DFT results

| Crystal | Space group | Case | Functional | Remark | Formation energy [eV] |
|---|---|---|---|---|---|
| SrMnAsO6 | P312 | V(O)× center, 27-atom cell, from the pure elements | HSE06 | doubtful: it includes the strain energy of another functional's geometry | -2.32 |
| Ca2LaFeO6 | R-3 | neutral Ca-on-La antisite, 40-atom cell, from the pure elements | r2SCAN+rVV10 | not the ground state | 2.95 |
| Rb2CdPb | Cmcm | neutral Pb vacancy, 32-atom cell, from the pure elements | PBEsol | doubtful | 1.24 |
| BaSr3Pd | I4mm | neutral Ba interstitial, 25-atom cell, from the pure elements | r²SCAN | - | 1.57 |
| ordered CsCl0.75Br0.25 | Pm-3m | V(Cl)× center, 32-atom cell, from the pure elements | r²SCAN | - | 4.68 |
| ZrTe3 | - | neutral Zr vacancy in a sheet, 32-atom cell, Te-rich | LDA | doubtful: it includes the strain energy of another functional's geometry | 1.66 |
| TiMoCN | P6_3mc | V(N)× center, 32-atom cell, from the pure elements | r2SCAN-L | doubtful: it includes the strain energy of another functional's geometry | 2.31 |
| Zr2TiPd2Ni2As4 | P1 | neutral Ni interstitial, 33-atom cell, from the pure elements | r2SCAN+rVV10 | - | 0.22 |
| ordered Zr0.5Ti0.5GeTe | P4mm | V(Ti)× center, 24-atom cell, from the pure elements | PBEsol | - | 2.46 |
| CaLaAgSe3 | P2_1/m | V(Se)× center (next to 1 Ag), 24-atom cell, from the pure elements | optB88-vdW | - | 3.17 |
| YbPtSb | F-43m | neutral Yb interstitial, 24-atom cell, from the pure elements | SevenNet-0 (machine-learned potential) | - | -0.92 |
| La4Rh3 | I-43d | Rh(La)× center, 28-atom cell, La-rich | PET-OMAD-S (machine-learned potential) | - | 3.18 |
| Mo3ReS4Se4 | Pmm2 | Se(Mo)× center (site 3 of 3), 24-atom cell, from the pure elements | r2SCAN+D3(BJ) | - | 5.96 |
| Ta3Cu2 | I4/mmm | neutral Cu vacancy, 25-atom cell, Cu-rich | HSE06 | doubtful: it includes the strain energy of another functional's geometry | 1.62 |
| Au3In4Sb2 | P3m1 | neutral Sb vacancy (10-fold site), 36-atom cell, from the pure elements | PET-OMAD-S (machine-learned potential) | - | 0.20 |
| Ga6AlSb7 | R3 | Al(Ga)× center (site 2 of 2), 28-atom cell, from the pure elements | r²SCAN | - | -0.04 |
| MgRuFeP2 | I-4m2 | neutral Fe-on-Mg antisite, 25-atom cell, from the pure elements | LDA | doubtful: it includes the strain energy of another functional's geometry | 2.52 |
| Cs2Sb | Pnma | V(Cs)× center (11-fold site), 48-atom cell, Cs-rich | r²SCAN | - | 1.07 |
| Mo3Cu4Al4 | Cm | Al(Mo)× center (site 3 of 3), 33-atom cell, from the pure elements | vdW-DF-cx | doubtful: it includes the strain energy of another functional's geometry | -0.38 |
| Ag2CrGaO4 | C2/m | V(O)× center (next to 1 Ag and 3 Ga), 32-atom cell, from the pure elements | HSE06 | doubtful: it includes the strain energy of another functional's geometry | 4.00 |
| FeInGaO4 | Imma | Ga(Fe)× center, 28-atom cell, from the pure elements | PBEsol | - | -0.85 |
| ZrPd3Ge3Si | Pm | V(Zr)× center, 32-atom cell, from the pure elements | r²SCAN | - | 2.08 |
| ordered In0.6Al0.4N | R-3m | In(Al)× center, 70-atom cell, from the pure elements | r2SCAN+SOC | - | 2.94 |
| ordered Mg0.375Cd0.375Zn0.25O | Amm2 | Zn(Mg)× center (site 3 of 3), 32-atom cell, from the pure elements | HSE06 | doubtful: it includes the strain energy of another functional's geometry | 2.66 |
| Al6As5Sb | Pmm2 | As(Sb)× center, 48-atom cell, from the pure elements | N12 | doubtful: it includes the strain energy of another functional's geometry | -0.63 |
| Ca2Zn3InGa4 | P-4m2 | V(Ca)× center, 30-atom cell, from the pure elements | LDA | doubtful: it includes the strain energy of another functional's geometry | 3.40 |
| Ge11Si | P31m | neutral Ge vacancy (site 2 of 5), 72-atom cell, Ge-rich | HSE06 | doubtful: it includes the strain energy of another functional's geometry | 2.94 |
| Cd2Zn5Te7 | R3m | V(Zn)× center (site 5 of 5), 42-atom cell, from the pure elements | PBEsol | - | 2.23 |
| K2YSbS4 | P2/m | V(K)× center (site 1 of 2), 32-atom cell, from the pure elements | HSE06 | doubtful: it includes the strain energy of another functional's geometry | 2.79 |
| Ba6PtAu2P | R3 | neutral Au vacancy (site 2 of 2), 40-atom cell, from the pure elements | HSE06 | doubtful: it includes the strain energy of another functional's geometry | 1.06 |
| SrGa2Al6 | P4/mmm | V(Al)× center (site 3 of 3), 36-atom cell, from the pure elements | rMS-RPBEl | doubtful: it includes the strain energy of another functional's geometry | 0.82 |
| Ga6AsSb5 | C2 | F(i)× center, 36-atom cell, from the pure elements | SevenNet-0 (machine-learned potential) | - | -2.02 |